First-principles data

When Li2Be2CTe (P4mm) (at 10 GPa) is calculated with DFT (PBE) (remark: doubtful), the lattice parameter a is 3.289 Å, the unit-cell edge length c is 6.347 Å, the mean nearest-neighbor separation is 2.063 Å, the minimum first-shell distance around C is 1.772 Å and the longest C–X distance (X = first-shell neighbor) is 1.772 Å.

When ordered MoS0.5SeTe0.5 (P3m1) (biaxially strained by +1.5% in the (0001) plane, cell otherwise fixed) is calculated with DFT-LDA, the minimum optical phonon frequency ω_min at the Γ point (imaginary modes negative) is 26.05 cm-1.